{"compound": "SrB4O7", "space_group": "Pmn21", "method": "r2SCAN meta-GGA", "shear modulus of elasticity [GPa]": 131, "Young's modulus [GPa]": 310, "transverse contraction ratio": 0.18, "volumetric mass density [g/cm3]": 4.01, "inverse volume compressibility [GPa]": 160, "universal anisotropy": 0.06, "measured": "density 4.01 g/cm³ (orthorhombic, single crystal)"}
{"compound": "LaRhAs", "space_group": "P63/mmc", "method": "r2SCAN meta-GGA", "Re ε_r at 633 nm wavelength": 2.3, "imaginary part of the dielectric constant at a wavelength of 633 nm": 12}